{"compound": "NaY2C", "space_group": "No. 194", "method": "r²SCAN", "ΔEf [eV/atom]": -0.24}
{"compound": "Ir5Sb3Te5Se2", "space_group": "No. 8", "method": "r2SCAN+rVV10", "ΔEf [eV/atom]": -0.37}
{"compound": "KRhO2", "space_group": "No. 166", "method": "r2SCAN+rVV10", "ΔEf [eV/atom]": -1.34}
{"compound": "ZrAuAl", "space_group": "No. 194", "method": "r²SCAN", "ΔEf [eV/atom]": -0.66}
{"compound": "Fe4AlSi3", "space_group": "R3", "method": "GGA-PBEsol", "ΔEf [eV/atom]": -0.53}
{"compound": "Al3SbTe3", "space_group": "No. 8", "method": "r2SCAN+rVV10", "ΔEf [eV/atom]": -0.32}
{"compound": "Y2PtC", "space_group": "R-3m", "method": "r²SCAN", "ΔEf [eV/atom]": -0.74}
{"compound": "BaF2 (barium difluoride)", "space_group": "No. 139", "method": "GGA-PBE", "ΔEf [eV/atom]": -3.63, "expt.": "BaF2 (Fm-3m): formation enthalpy = -1200 kJ/mol, or -4.146 eV/atom (298 K)"}